DFT results

Sr2CaIn4O9 in R32 by N12 (remark: doubtful: the cell and its end members may not have kept one structure) → energy of mixing from Sr3In4O9 and Ca3In4O9 in the R32 structure 9.076 meV/atom